Calculated properties

## amorphous InGaZnO₄ generated with a cooling rate of 3 K/ps, hydroxyl's O at an O vacancy holding two H (charge +2)
HSE06 on r2SCAN geometries results
remark: such values missed their lab check; a learned potential made the glass; some sites include a lasting rearrangement of the glass
average magnitude of C_Q = e²qQ/h for ¹⁷O across 8 sites: 5.13 MHz
minimum magnitude of the ¹⁷O quadrupolar coupling constant C_Q over 8 sites: 2.78 MHz
¹⁷O NMR quadrupolar coupling magnitude abs(C_Q), highest of 8 sites: 6.91 MHz
1σ scatter of absolute ¹⁷O C_Q values over 8 sites: 1.22 MHz

## the reaction NHNH* → NHN* + H* on Rh(100)
RPBE//rev-vdW-DF2 results
remark: not checked against measurements
reaction energy with each species adsorbed separately: 0.11 eV

## elemental silicon (Si) (Fd3̄m), Be interstitial at the 90° Shockley partial dislocation, Burgers vector 1/6⟨112⟩, line along ⟨110⟩, glide plane (111), core structure: glide set, with the single-period reconstruction, one defect per 15.4 Å of line
HSE06 on r2SCAN geometries results
remark: the same calculation in r2SCAN missed its lab check; the clean core has a lower form, which was corrected for
segregation energy from the bulk (charge state +1) to the dislocation core (charge state 0), Fermi level at mid-gap, sign chosen so that positive means attraction: 1.01 eV
dislocation binding energy of the defect with charge +2, positive if attractive: 0.58 eV
dislocation binding energy of the defect with charge +1, positive if attractive: 0.73 eV
dislocation binding energy of the defect with charge 0, positive if attractive: 1.32 eV

## uncoated wurtzite-phase ZnO (101̄0), ordered monolayer of the thiol C11H22S (R-SH → RS* + H*, R = undec-10-enyl, H* on a surface anion), 3.98 × 10¹⁴ molecules/cm², 2 per cell
BEEF-vdW on rev-vdW-DF2 geometries results
remark: not checked against measurements
per-molecule reaction energy ΔEr (from the uncoated surface and gaseous reactant, ΔEr < 0 favorable): -2.25 eV

## reaction Al(Me-amd)Cl2* → AlCl2* + Me-amd* on Al/Cu-terminated η2-CuAl(001) (axes b < c < a), Me-amd: N,N'-dimethylacetamidinate
rev-vdW-DF2 results
remark: this method missed its lab check
ETS − EIS, with the adsorbed reactant as initial state: 0.21 eV
transition-state level on the energy profile, with the gas-phase reactant as zero: -1.85 eV

## HCOOH* → HCO* + OH* on CH₂CHCH₂/Ir(111) (CH₂CHCH₂ precoverage = 2.9 nm⁻²), 1.03 nm² surface supercell
r2SCAN+rVV10//rev-vdW-DF2 results
remark: not checked against measurements
reaction energy with each species adsorbed separately: -0.19 eV

## monoclinic hafnium(IV) oxide, Ta interstitial, lowest formation energy configuration for each q
HSE06 hybrid DFT results
remark: the supercell may bias an open shell's anisotropy; not checked against measurements
lowest principal elastic dipole moment at charge 0 (positive sign: defect expands the lattice): 5.0 eV
intermediate eigenvalue of the elastic dipole tensor in charge state 0 (positive for lattice expansion): 16.4 eV
largest eigenvalue of the defect force-dipole tensor at charge 0 (positive when the defect expands the lattice): 27.0 eV

## Cd–S oxidation by H₂O₂(aq) in CdS modeled as the Cd(OH)(H₂O)₂-SH cluster, stepwise oxidative pathway, 1 M etchant, 3 added explicit waters
PBE0-D3(BJ)/SMD//B3LYP-D4 results
remark: this method missed its lab check; the change with temperature is unreliable; the metal has fewer neighbors than in many solids, so may react far more easily than its film; the metal may hold too few waters; ωB97M-V's barriers on metals are below measured ones
log10 k (Eyring, per bond, k in s⁻¹, 80 °C, 1 M etchant): -4.5

## SiO₂/4H-SiC(112̄0) interface, C atom (bonded to 3 Si at 1.77 to 1.78 Å; 2.1 Å from the defect's centre; 2.0 Å into the 4H-SiC from the interface) at a Si vacancy (charge -3; spin moment 1 μB; 3.8 Å into the 4H-SiC from the interface) in a stack
HSE06 ΔSCF results
remark: atoms' shifts narrowly missed their lab check; one small model of the interface; the mean of any spin-split line
C 1s BE shift vs. the same atom without the defect: -3.20 eV

## short-circuited RuO₂(100)/Hf₀.₅Zr₀.₅O₂(001)/RuO₂(100) capacitor with a polar Pca2_1 film and O-terminated electrodes, 8 cation planes thick, ordered alloy, rutile RuO2 strained to fit the film, abrupt single-domain model, polarization counted from cubic fluorite, with 1/2 O removed for each outermost cation at its top interface, polarized toward the top interface, polarity named as it started, at the interface that the polarization points toward
r2SCAN+rVV10 results
remark: not checked against measurements; the film didn't stay uniform, so its phase and any polarization are only the starting ones; the relaxation didn't fully converge; an electrode reconstructed; the film reconstructed here
interplanar distance from the film's interfacial cation layer to the nearest electrode plane: 1.30 angstrom
vertical buckling in the electrode's terminating layer at the interface: 0.50 angstrom
area-normalized Bader charge of the adjacent half-electrode: -4.60 e/nm²
average net charge on the film's outermost oxygen atoms from Bader analysis: -1.18 e
maximum O–cation rumpling at the film's termination (positive for O outward): 1.18 angstrom

## Co substituting for Ni at the (011) twin boundary in MnP-type NiSi, one solute atom per 0.66 nm²
RPBE results
remark: not checked against measurements
segregation energy at the most stable site, relative to a substitutional site in bulk NiSi (negative = favorable segregation): -0.02 eV

## interstitial H defect near the a-SiO₂/β-Ga₂O₃ interface with (2̄01) orientation, 5.2 Å into the β-Ga2O3 from interface 2, bonded to 1 O at charge +1, bonded to 2 Ga at charge -1
HSE06 hybrid DFT results
remark: one site in one model; this method missed its lab check
E(+1/-1) − EV(β-Ga₂O₃): 3.91 eV
transition level below conduction band of β-Ga2O3 (+1/-1): 0.29 eV
Et − Ev (+1/-1), a-SiO₂: 4.31 eV
CTL (+1/-1) depth below the a-SiO₂ CBM: 3.17 eV